{"compound": "orthorhombic AsGa3N2", "space_group": "#36", "method": "DFT (LDA)", "remark": "doubtful: it includes the strain energy of another functional's geometry", "excess enthalpy over a mechanical mixture of P63mc GaN and P63mc GaAs [meV/atom]": 163.7}